Task: estimate the DFT (PBEsol) result for a (10$\bar{1}$0)-oriented surface of trigonal Sn$_{2}$TaTi$_{3}$ (P$\bar{3}$m1, trigonal) (8.1 Å film).
Answer: surface formation energy 1.88 J m⁻²

Task: estimate the DFT (PBEsol) result for the (11-20) surface of FeNi6 (R-3) (9.8 Å film).
Answer: surface formation energy 2.83 J m⁻²